Simulation summary

## B5P3Sb2 (R3m), on the lattice of B5P3As2
DFT (PBEsol) results
density of electronic states g(E) within roughly 0.2 eV on either side of the Fermi level: 0.050 states/eV per atom